Simulation summary

| formula | system | theory | remark | free-surface segregation energy from an interstitial site in bulk Mo (negative if bound), solute on the TiN fracture surface [eV] |
|---|---|---|---|---|
| O at the Mo(110)/TiN(001) coincidence interface | 1 solute per 0.84 nm², 12:10 surface unit cell match, twist angle 26.2°, TiN strain -1.9% and -4.1% | DFT (r2SCAN) | not checked against measurements; an idealized interface, with no sites tried inside the TiN; the fracture surfaces are metastable | -3.22 |